Calculated properties

CaFeO2 (space group P-421m) | r2SCAN+U | average linear coefficient of thermal expansion (CTE) at 1000 K: 10.3 ppm/K | average linear coefficient of thermal expansion (CTE) at 1300 K: 10.4 ppm/K
paraelectric RDP (space group I-42d, #122) | r²SCAN (remark: has imaginary modes) | high-frequency dielectric constant ε<sub>∞</sub>: 2.29 | index of refraction (n): 1.51 | birefringence magnitude: 0.039 | below-gap reflectance: 0.042 | clamped-ion polarisability: 7.47 Å³ per formula unit | highest polar longitudinal optical phonon frequency: 1385 cm-1 [expt.: refractive index = 1.4791 (at 589 nm, along c)]
orthorhombic BaP<sub>4</sub>Te<sub>2</sub> (space group Pnma, #62), n-type carriers | HSE06 with spin–orbit coupling | peak relaxation-time-normalized power factor at 300 K with S at least 100 μV K⁻¹ in absolute value: 3.5 ×10¹⁰ W/(m K² s)
wurtzite InN (space group P63mc) | r²SCAN | percentage change in lattice constant a for a volume change of 1%: 0.32 | percent change in lattice parameter c per 1% change in volume: 0.35